DFT results

- NaCuSe (space group P4/nmm): PET-MAD-S 1.6+D3(BJ) (machine-learned potential) min. optical phonon freq. at Γ (imag. as negative) 68.68 cm⁻¹
- Co₃Ge₂Se₂ (space group R3̄m): PET-OMat-S (machine-learned potential) min. optical phonon freq. at Γ (imag. as negative) -76.75 cm⁻¹
- TaWC2 (space group P-3m1): PBEsol min. optical phonon freq. at Γ (imag. as negative) 131.1 cm⁻¹
- NaZnAs (space group P4/nmm), +0.75% biaxial strain in the (001) plane: LDA min. optical phonon freq. at Γ (imag. as negative) 69.71 cm⁻¹
- AgAlO2 (space group P63/mmc), +1.5% biaxial strain in the (0001) plane, other dimensions held: PBEsol min. optical phonon freq. at Γ (imag. as negative) 51.25 cm⁻¹, relative permittivity ε_r (electronic contribution, averaged over directions) 5.871, mean long-wavelength refractive index 2.423, signed birefringence (n_ε − n_ω) -0.154
- BN (space group P6̄m2): r2SCAN+rVV10 min. optical phonon freq. at Γ (imag. as negative) 54.98 cm⁻¹
- hcp Fe: BLYP (remark: doubtful) min. optical phonon freq. at Γ (imag. as negative) 197.2 cm⁻¹
- PbMg₂ (space group Fm3̄m), ε_biax = -1.5% in the (001) plane: PBE min. optical phonon freq. at Γ (imag. as negative) 169.5 cm⁻¹